{"compound": "amorphous ternary oxide containing gallium and zinc in a mole ratio of 2 to 1", "system": "O atom (bonded to 1 Ga and 3 Zn at 1.91 to 2.23 Å), defect-free, quenched sample 3", "method": "r2SCAN with semicore states", "remark": "such values missed their lab check; a learned potential made the glass", "¹⁷O NMR quadrupolar coupling parameter C_Q [MHz]": 3.05}
{"compound": "orthorhombic P (elemental phosphorus)", "space_group": "Cmce", "system": "black-phosphorus-type structure, axes a < c < b, in tension along [010], other stresses relaxed", "method": "rev-vdW-DF2", "remark": "the same calculation in r2SCAN+rVV10 missed its lab check; in r2SCAN+rVV10 an instability sets in before the peak", "ideal tensile strength (first maximum of the true stress) [GPa]": 2.49}
{"compound": "an O vacancy near the interface of amorphous La2O3 on amorphous SiO2", "system": "1.8 Å into the amorphous La2O3 from interface 1, at a site bonded to 4 La", "method": "TASK", "remark": "one site in one model; shallow levels aren't counted; the defect moves or rebonds away from this site; a lower structure may be missing", "energetically favored charge state with the Fermi level at the top of the valence band of amorphous La2O3 [e]": 2, "defect charge state with the Fermi level at the conduction band edge of amorphous La2O3 [e]": 0.00}
{"compound": "third transition state in the aqueous cleavage of the Si-N bond of Si(NHSiH3)(NH2)2-NH2 (a cluster model of silicon nitride) by two HF", "system": "3 further explicit waters, etchant at 1 mol/L, its parts already together, associative path; at this point: Si-O forms and H transfer", "method": "B3LYP-D4/C-PCM", "distance between the central Si and the leaving N [Å]": 1.763, "imaginary frequency magnitude [1/cm]": 71, "d(Si–O) of the forming bond [Å]": 2.623, "∠(forming bond, bond to LG) [deg]": 81}
{"compound": "WC(0001) with W termination, clean", "system": "etch step CH3Cl(g) → CH3 (on 3 W) + Cl (on 3 W) (CH3Cl breaking its C-Cl bond), 0.88 nm² cell", "method": "RPBE//r2SCAN+rVV10", "remark": "not checked against measurements", "E_ads of the reactant prior to reaction (more negative = stronger binding) [eV]": -0.05, "reaction energy from the separated reactants to the product [eV]": -2.57, "E(lowest product found) − E(separated reactants) for the same dissociation (product bonding may differ from the equation) [eV]": -2.69}
{"compound": "reaction HCOOH* → HCOO* + H* on Mo(110) with 1.1 toluene per nm² preadsorbed", "system": "1.75 nm² cell", "method": "RPBE//rev-vdW-DF2", "remark": "the clean surface's cell may differ in width", "TS energy shift, covered minus clean surface, gas-referenced [eV]": 0.07}
{"compound": "single Cu adatom on the Al_0.75Si_0.25 top layer of Al(111)", "method": "r2SCAN+rVV10", "remark": "not checked against measurements; the adatom is metastable, as it's lower once it enters or rearranges the surface; it's partly embedded in the top layer; the added element's arrangement is assumed", "minimum activation energy for surface diffusion by hopping [eV]": 0.421, "exchange diffusion barrier with a surface atom [eV]": 0.153}
{"compound": "SiH3CH3 adsorbed on Si-terminated tetragonal WSi2(112) precovered with 4.0 N(CH3)2 per nm²", "system": "1.24 nm² cell", "method": "optB88-vdW//rev-vdW-DF2", "remark": "the same calculation in rev-vdW-DF2 missed its lab check on clean surfaces", "adsorption energy, with more negative values meaning stronger binding [eV]": -0.40, "change in adsorption energy relative to the clean surface (positive = weaker binding) [eV]": -0.02}
{"compound": "(10-10) surface of GaN, capped with one OH per top-layer Ga and one H per top-layer N, after uptake of 6.1 HF per nm²", "system": "0.99 nm² cell", "method": "r2SCAN+rVV10", "remark": "a rebuilt layer, which a real surface needn't reach", "avg. Bader partial charge, added H on 1 O [e]": 0.60, "mean length of the H-O bonds formed by added H with O coordination number 1 [Å]": 0.969}
{"compound": "Cl substituting for Si at the coincidence interface of Si-terminated CoSi2(111) with Ta-terminated WC-type TaN(0001)", "system": "one solute atom per 0.86 nm², matched at 7:12 surface cells, rotated by 10.9°, TaN strained by -2.2% and -2.2%", "method": "r²SCAN", "remark": "not checked against measurements; an idealized interface, with no sites tried inside the TaN", "solute binding energy at the most stable site relative to a substitutional site in bulk CoSi2, negative if bound [eV]": -1.12}
{"compound": "α-cristobalite SiO2(101) with a single-silanol density of 4.9 nm⁻²", "system": "band of the C-C stretch of CH bonded to two C and Hf (the higher in wavenumber of 2 such; 2 modes per cell) at the reacting site after the step O-Hf(C5H5)(NMe2)(OH)* + H2O → O-Hf(C5H5)(OH)2* + HNMe2 (earlier: HfCp(NMe2)3 binds at O-H and loses NMe2 as HNMe2, then H2O replaces the grafted group's NMe2 with OH, releasing HNMe2), 1.6 nm² cell", "method": "PBEsol", "remark": "not checked against measurements; the product may have lower forms; rough, from few k-points", "IR intensity per cell summed over both in-plane directions [km/mol]": 0.3}
{"compound": "an Al vacancy near the interface of SiO2 on the polar faces of Al0.25Ga0.75N", "system": "5.8 Å into the Al0.25Ga0.75N from interface 1, the metal face, (0001), of Al0.25Ga0.75N against SiO2, at a site bonded to 4 N", "method": "HSE06", "remark": "one site in one model; the defect moves or rebonds away from this site; not converged with the cell's size; an unsure charge correction; this method missed its lab check; includes rebonding", "ΔQ between the relaxed geometries of charge states +3 and 0 [amu^½ Å]": 12.6}
{"compound": "the reaction Ir(EtCp)(cod)* → Ir(cyclo[CCH2CH2CHCHCH2CH2CH])(EtCp)* + H* on Ir(111) precovered with 3.7 CO per nm²", "system": "1.61 nm² cell, cod: 1,5-cyclooctadiene", "method": "optB88-vdW//rev-vdW-DF2", "remark": "the same calculation in rev-vdW-DF2 missed its lab check on clean surfaces' barriers", "activation barrier relative to the adsorbed reactant [eV]": 0.65}
{"compound": "CHCHCH* dissociation to C2H2* + CH* on NiAl(100)-Al", "method": "harmonic transition-state theory on RPBE//rev-vdW-DF2", "remark": "a much lower path may exist", "log10 kf(200 °C) in s⁻¹": -8.6, "log10 kf(300 °C) in s⁻¹": -4.9, "log10 kf(400 °C) in s⁻¹": -2.2, "log10 of the site-normalized backward rate constant in s⁻¹ at unit coverages, 300 °C": -3.4}
{"compound": "amorphous ternary oxide containing indium and gallium in a mole ratio of 2 to 1", "system": "O atom (neighbours Ga at 1.85 Å (which has 4 O), In at 2.08 Å (5 O), In at 2.31 Å (5 O); 2.19 Å from the defect) at an O vacancy (charge +2; the missing O was bonded to 2 In and 2 Ga; nearest metals In at 2.1 Å, Ga at 2.2 Å, In at 2.2 Å, Ga at 2.5 Å and Ga at 3.7 Å), 1 eV broadening, energy scale calibrated to ZnO's measured peak", "method": "r2SCAN with a full core hole", "remark": "not checked against measurements; a learned potential made the glass", "X-ray absorption cross-section σ at O K-edge peak 1 of 3 [Mb]": 0.91, "O K-edge absorption cross section at the 2nd of 3 peaks [Mb]": 0.81, "σ_abs at the 3rd of 3 O K-edge peaks [Mb]": 0.36}
{"compound": "single boron adatom on the clean (001) face of tetragonal W2N isostructural with β-Mo2N", "method": "rev-vdW-DF2", "remark": "the surface is metastable, as it has a lower form", "d_min(adatom–N) at the saddle point of the lowest-energy hopping path [Å]": 2.05, "zTS − z_top(clean) for the lowest-barrier hop [Å]": 1.22, "q_Bader at the saddle point of the easiest hop [e]": -0.34, "magnitude of the Hirshfeld atomic spin population N↑ − N↓ of the adatom at the easiest hop's saddle point [μ_B]": 0.00}